First-principles data

[ωB97M-V/SMD//B3LYP-D4] the second intermediate in the aqueous cleavage of the Si-Ge bond of Si(GeH3)(OH)2-GeH3 (a cluster model of SiGe) by water, 4 further explicit waters, in pure water, associative path; at this point: with the bond broken and a new group on the center: q_IAO(central Si) = 1.57 e, IAO-derived partial atomic charge on the Ge being displaced = -0.36 e